Rb2GeTeO6 (R3) by r²SCAN -> m$_n$* parallel to the (001) plane 0.42 mₑ, electron mass parallel to the c-axis 0.81 mₑ
AlY$_3$Se$_6$ (Cmc2$_1$) by HSE06 -> calculated band-gap energy 2.62 eV
CaLa2PdPt2Sn3 (Amm2) by r²SCAN -> per-atom electron population of the occupied La(5d) states 2.2, normalized first moment of the occupied La 5d projected density of states about E$_F$ -2.66 eV, per-atom electron population of the occupied La(4f) states 0.2, normalized first moment of the occupied La 4f projected density of states about E$_F$ -2.04 eV, per-atom electron population of the occupied Pd(4d) states 9.3, normalized first moment of the occupied Pd 4d projected density of states about E$_F$ -3.49 eV
K4In2S5 (P-1) by r2SCAN+rVV10 -> shortest In–S bond length 2.39 Å, shortest K–S bond length 3.00 Å
Mn$_3$Cu$_2$O$_8$ (C2/m) by r2SCAN+U -> bandgap pressure coefficient α$_P$ -3.3 meV/GPa, calculated ∂E$_g$/∂(ln V) 0.50 eV, calculated V(∂E$_g$^dir/∂V) 0.50 eV, relative change in magnetic moment per unit volumetric strain, (dM/M)/(dV/V) 0.37, bulk modulus B 153 GPa
Ag$_3$Li$_3$P$_2$S$_8$ (P1) by r²SCAN -> electron mass parallel to the c-axis 0.39 mₑ, electron effective mass in a direction tilted 3 degrees from the a axis 1.0 mₑ, electron effective mass m* along a direction tilted 2° from the reciprocal axis b* 1.6 mₑ
Bi$_{12}$Ir$_4$Ba (Im$\bar{3}$) by r2SCAN+rVV10 -> per-atom electron population of the occupied Bi(6p) states 3.2, normalized first moment of the occupied Bi 6p projected density of states about E$_F$ -3.44 eV
Ba4Zr3TiO12 (P4/mmm) by r2SCAN shifted to the HSE06 gap -> n$_∞$ 2.09, clamped-ion dielectric permittivity ε(∞) 4.38, RI at 589 nm 2.15, Δn(λ → ∞) 0.006, birefringence value (Δn) at λ = 589 nm 0.004, Abbe number (ν$_d$) 27
Ru$_2$As$_3$P (Pm) by r²SCAN -> compression modulus 171 GPa
GaCuPdNi (I$\bar{4}$m2) by r²SCAN -> C11 237 GPa, C12 143 GPa, C13 162 GPa, C33 218 GPa, C44 89.0 GPa, C66 79.3 GPa
Pb$_2$AgHCl$_6$ (P2$_1$/c) by r2SCAN+rVV10 -> magnitude of C$_Q$(H) 0.037 MHz, highest pure quadrupole resonance frequency of hydrogen 0.030 MHz
RhCo$_3$Se$_8$ (C2/m) by r2SCAN+rVV10 -> average volume of cobalt atoms by Bader partitioning 10.2 Å³, average volume of rhodium atoms by Bader partitioning 15.0 Å³, average volume of selenium atoms by Bader partitioning 21.6 Å³
TiHf$_3$P$_4$ (P3m1) by r²SCAN -> E$_{form}$ -1.40 eV per atom
Bi4SnS7 (P21/m) by r2SCAN+rVV10 -> conduction-band effective mass 0.38 mₑ
AgCu$_2$Sc$_2$ (P4/mbm) by r²SCAN -> V/N 17.2 Å³ per atom
Li2TiSiO5 (P4/nmm) by HSE06 -> calculated lowest direct bandgap 5.59 eV, calculated band gap in the presence of spin-orbit coupling 5.25 eV
AgPd$_4$Ca$_5$ (P4/mmm) by r²SCAN -> unscreened intraband plasma energy 4.61 eV, lowest principal unscreened plasma frequency 4.01 eV, lowest plasmon energy 9.76 eV, localised surface plasmon Q factor (−ε$_1$/ε$_2$) for 633 nm light 1.7, fraction of incident sunlight absorbed by an opaque specimen 29 %, daylight transmittance of a 10 nm film 48 %
C$_{21}$H$_{23}$NO$_5$S (P1) by r2SCAN+rVV10 -> V/N 9.6 Å³ per atom
MnAgCs$_2$Se$_4$ (Fddd) by r2SCAN+rVV10 -> principal EFG component V$_{zz}$ at the Cs site 7.64 ×10²¹ V/m², EFG asymmetry parameter η at the Cs site 0.73, magnitude of C$_Q$(Cs) 0.634 MHz, highest pure quadrupole resonance frequency of cesium 0.128 MHz, principal EFG component V$_{zz}$ at the Ag site -3.63 ×10²¹ V/m², EFG asymmetry parameter η at the Ag site 0.22
C$_{16}$H$_{14}$Cu$_2$I$_2$N$_4$S$_2$ (P2$_1$/c) by r2SCAN+rVV10 -> conduction-band effective mass 3.80 mₑ
Zn$_2$LiK$_3$H$_8$ (P$\bar{3}$m1) by r²SCAN -> bandgap pressure coefficient α$_P$ -2.4 meV/GPa, calculated ∂E$_g$/∂(ln V) 0.05 eV, calculated V(∂E$_g$^dir/∂V) -2.80 eV, bulk modulus B 22.3 GPa
SnGa$_3$Ni$_4$Ca$_2$ (P$\bar{4}$m2) by r²SCAN -> 450 nm reflectance 50 %, 550 nm reflectance 60 %, 633 nm reflectance 67 %, 650 nm reflectance 68 %
Cu2ZnTeO6 (C2/c) by r²SCAN -> bandgap pressure coefficient α$_P$ 11.6 meV/GPa, calculated ∂E$_g$/∂(ln V) -1.53 eV, calculated V(∂E$_g$^dir/∂V) -1.71 eV, relative change in magnetic moment per unit volumetric strain, (dM/M)/(dV/V) -0.01, bulk modulus B 132 GPa
U$_3$SrTl$_4$O$_{12}$ (Im$\bar{3}$m) by r2SCAN+SOC -> split-off energy Δ$_{so}$ 0.099 eV, valence-band spin splitting 0.00 meV, VB spin-splitting coefficient α 0.00 eV Å, conduction-band spin splitting Δ$_c$ 0.00 meV, conduction band spin splitting parameter α$_c$ 0.00 eV Å